crystal	space group	system	theory	result
LiFeP	P4/nmm, No. 129	-	rev-vdW-DF2	density 3.97 g cm⁻³; decomposition energy (negative if stable) -35 meV per atom; density of states at the Fermi level 0.52 per eV per atom
Na3MoN3	Cc	-	HSE	calculated band gap 2.52 eV
perovskite YRuO3	-	-	r²SCAN	formation energy from the elements -2.44 eV/atom
Cr2SiO4	Fddd	-	Boltzmann equation in r²SCAN	off-diagonal fraction κOD/κL at 300 K (BTE, r2SCAN) 2.70 %; mode-averaged phonon linewidth normalized by frequency at 300 K with the r2SCAN meta-GGA 1.2 %
P4S5	P21	wavelength: 1064	crystal optics for second-harmonic generation (r²SCAN+rVV10's bands, shifted to HSE06's gap)	Poynting-vector walk-off ρ (optimal PM direction, λ = 1064 nm) 4.8 °; birefringence at a wavelength of 1064 nm 0.187; min. phase-matched λ2ω 416 nm
Li3CaGa2	C2/m, No. 12	-	r²SCAN	mean atomic volume 19.3 Å³ per atom
zinc-blende AlAs	-	element: Al	r²SCAN+rVV10, harmonic	one-dimensional root-mean-square displacement of aluminum at 298 K from r2SCAN 0.09 Å
Zr2SnN	P63/mmc	-	GGA-PBEsol	formation energy from the elements -1.27 eV/atom
ZrRhCu	Pnma, No. 62	-	isotropic Eliashberg theory in r²SCAN	Tc (isotropic Migdal–Eliashberg) 0.5 K
Y4SbSe3	I4/mmm, No. 139	wavelength: 633, thickness: 10	GGA-PBEsol	lowest plasma energy ħω_p over all polarisations 4.80 eV; Ep,mid/Ep,max of the three principal plasma energies 1; width of the transparency window above the lowest plasmon 0.00 eV; power reflection coefficient at 633 nm 16 %; −ε′/ε″ (633 nm) 0.00; L* 51
Heusler ScNi2In	-	-	r²SCAN	electrical resistivity of a square nanowire 8 nm wide at 300 K (r2SCAN, with any SOC correction) 21.7 micro-ohm cm; τ_Drude (300 K, r2SCAN, SOC-corrected where applicable) 11.8 fs; ρph(77 K) from Ziman's formula (r2SCAN, with any SOC correction) 2.64 micro-ohm cm; plasma frequency (r2SCAN, with any SOC correction) 5.37 eV; phonon-limited TCR at 300 K 0.352 % per K; ρ_max/ρ_min over directions (r2SCAN, SOC-corrected where applicable) 1.00
BaSrZnP2	Cmc21, No. 36	-	strained cells' levels (r²SCAN, without spin-orbit coupling)	CBM deformation potential E_def 2.5 eV